We ran r2SCAN meta-GGA on tetragonal CdIn5Ga4 (space group P4/mmm, #123) and found that its lowest plasmon is 11.67 eV.
We ran r2SCAN meta-GGA on Ni6InAl (space group P4/mmm) and found that its lowest plasmon is 15.65 eV.
We ran r2SCAN meta-GGA on tetragonal La2Pt4Al3Si (space group P-4m2, #115) and found that its lowest plasmon is 13.88 eV.
When cubic MoBe22 (space group Fd-3m, #227) is calculated with r2SCAN meta-GGA, the lowest plasmon is 19.62 eV.
When tetragonal ThBi2 (space group P4/nmm, #129) is calculated with r2SCAN+rVV10, the lowest plasmon is 13.10 eV and the width of hyperbolic range is 0.00 eV.
When tetragonal BaAu3Ge (space group P4/nmm, #129) is calculated with r2SCAN meta-GGA, the lowest plasmon is 10.56 eV and the width of hyperbolic range is 0.00 eV.
We ran r2SCAN meta-GGA on hexagonal SrAuIn (space group P-6m2, #187) and found that its lowest plasmon is 2.18 eV and its width of clear window above plasmon is 0.00 eV.
We ran r2SCAN meta-GGA on monoclinic Zr4InN (space group P2/m, #10) and found that its lowest plasmon is 14.74 eV.